GaInLi2Se4 (I-4, No. 82), external pressure of 4.5 GPa by B3LYP -> theoretical direct band gap 3.288 eV
SrO (P63/mmc), on the lattice of BaO by HSE06+BSE -> BSE refractive index at 589 nm 2.082; vs lab value: unstrained SrO (Fm-3m): refractive index = 1.87 (at 589.3 nm, 293 K)
SnAuSb (Pmn21, No. 31) by PBEsol -> longitudinal sound speed in the polycrystalline material 3.415 km s⁻¹, transverse acoustic velocity v_T in polycrystalline form 1.590 km s⁻¹, Debye characteristic temperature from elastic data 181.6 K
Ga2InTe2Se (Cm, No. 8), (001) in-plane biaxial strain of +3% by rVV10 -> E_strain 9.227 meV/atom, mean in-plane normal stress in the tension-positive convention 1.425 GPa